Computed values

crystal & system & theory & remark & result \\
\hline
a-SiO$_2$ with 2.1 OSiMe3/nm² and 2.1 OH/nm² & C atom (in C4H13HfO4; bonded to 3 H and O; C-O 1.44 Å) of reacted Hf(OMe)4 (turned into C4H13HfO4 (with H from the slab, on O)), at a coverage of 0.69/nm² & HSE06 ΔSCF on r2SCAN+rVV10 geometries & not checked against measurements; one small patch, and a learned potential made the glass; the surface is metastable, as it has a lower form; other products may be lower & binding-energy shift of the C 1s photoemission line relative to C attached to 3 H and one O in gaseous tetramethoxyhafnium -0.42 eV \\
a-Al$_2$O$_3$ on a-InGaZn$_4$O$_7$ & O atom (bonded to 3 Al at 1.74 to 1.96 Å; 2.8 Å from the defect's centre; 2.2 Å into the amorphous Al2O3 from the interface) at an O vacancy with added S (charge 0; 0.1 Å into the amorphous Al2O3 from the interface) in a stack & PBEsol ΔSCF on HSE06 geometries & atoms' shifts narrowly missed their lab check; one small model of the interface; includes a wider rearrangement of the stack & ΔBE (O 1s, same atom, with defect minus without) -0.52 eV; ΔE$_B$^initial(O 1s) vs. the same atom without the defect -0.57 eV; core-hole screening contribution to the O 1s shift with respect to the same atom in the absence of the defect 0.05 eV \\